Calculated properties

Calculations on an O atom (bonded to 3 In and 1 Ga; 3.74 Å from the defect) at an O vacancy (charge +2; the missing O was bonded to 4 In; nearest metals In at 1.8 Å, In at 2.3 Å, In at 2.5 Å, In at 2.8 Å and Ga at 3.5 Å) in amorphous In-Ga oxide (In:Ga = 2:1) with LAK on r2SCAN geometries (remark: such values missed their lab check; a learned potential made the glass; includes a lasting rearrangement of the glass) yield a ¹⁷O quadrupole coupling constant (C_Q) of 2.90 MHz. With r2SCAN, we obtain for an O atom (bonded to 3 Ga; 2.85 Å from the defect) at an O vacancy holding one H (charge +1; as H on metal; the missing O was bonded to 1 In and 2 Ga; nearest metals Ga at 1.7 Å, In at 2.2 Å, Ga at 2.4 Å, In at 3.2 Å and Ga at 3.6 Å) in amorphous In-Ga oxide (In:Ga = 1:2) (remark: such values missed their lab check; a learned potential made the glass) a ¹⁷O quadrupole coupling constant (C_Q) of 4.52 MHz and a quadrupole asymmetry parameter η of 0.71.